crystal, symmetry, system, method, remark, result
triclinic In2AlGaSe6, P1, -, DFT (PBEsol), doubtful, average high-frequency dielectric constant 8.111; long-wavelength refractive index n∞ averaged over polarisation directions 2.848
MgY2O4, Cmcm, -, r2SCAN+D3(BJ), -, average high-frequency dielectric constant 3.849; long-wavelength refractive index n∞ averaged over polarisation directions 1.962
tetragonal BiSeO, I4/mmm, -, EV93, doubtful, average high-frequency dielectric constant 10.72; long-wavelength refractive index n∞ averaged over polarisation directions 3.275
orthorhombic CsRbLi2Hg2Se4, Cmm2, with the lattice vectors of CsRbLi2Hg2Te4, DFT (r2SCAN), -, average high-frequency dielectric constant 3.855; long-wavelength refractive index n∞ averaged over polarisation directions 1.964
NaRhSe2, R-3m, on the lattice of NaRhS2, DFT (LDA), doubtful, average high-frequency dielectric constant 15.48; long-wavelength refractive index n∞ averaged over polarisation directions 3.935
ThTl2F6, P-62m, -, DFT (r2SCAN), -, average high-frequency dielectric constant 3.086; long-wavelength refractive index n∞ averaged over polarisation directions 1.757; Δn (ne − no) 0.026
monoclinic Ba3Sr3S2Se4, C2, -, DFT (r2SCAN), -, average high-frequency dielectric constant 4.621; long-wavelength refractive index n∞ averaged over polarisation directions 2.150
orthorhombic mercury difluoride (HgF2), Pnma, -, DFT (r2SCAN), -, average high-frequency dielectric constant 3.787; long-wavelength refractive index n∞ averaged over polarisation directions 1.946
monoclinic Zn2TeSe, Cm, "biaxial ε∥ = +0.8%, (001) plane", DFT (PBEsol), doubtful, average high-frequency dielectric constant 6.918; long-wavelength refractive index n∞ averaged over polarisation directions 2.630
orthorhombic CaGaAlSe4, Cmcm, -, DFT (PBEsol), doubtful, average high-frequency dielectric constant 6.247; long-wavelength refractive index n∞ averaged over polarisation directions 2.499
Zn2SnTe4, I-4, -, r2SCAN+D3(BJ), doubtful, average high-frequency dielectric constant 9.766; long-wavelength refractive index n∞ averaged over polarisation directions 3.125
tetragonal Cs2PoBrCl5, I4mm, -, DFT (r2SCAN), -, average high-frequency dielectric constant 3.107; long-wavelength refractive index n∞ averaged over polarisation directions 1.763; Δn (ne − no) 0.037